Simulation summary

WC predicts that the (111) face of L12 Ni<sub>3</sub>Pd (film thickness 6.3 Å) has a density of states within about 0.2 eV of the Fermi energy of 1.986 states/eV per atom, a spin polarisation of the electronic states near the Fermi level of -78.24 % and a maximum local spin moment of 0.801 μ_B. revPBE predicts that the (100) face of LaPd<sub>2</sub>Al<sub>2</sub> (space group P4/nmm) (film thickness 8.8 Å) has a density of states within about 0.2 eV of the Fermi energy of 0.743 states/eV per atom. DFT (PBEsol) predicts that the (110) face of B2 MgLi (space group Pm-3m) (film thickness 4.8 Å) has a density of states within about 0.2 eV of the Fermi energy of 0.689 states/eV per atom. DFT (PBEsol) predicts that the (110) face of MnZn (space group Pm-3m) (film thickness 8.3 Å) has a density of states within about 0.2 eV of the Fermi energy of 0.906 states/eV per atom and a maximum local spin moment of 3.278 μ_B.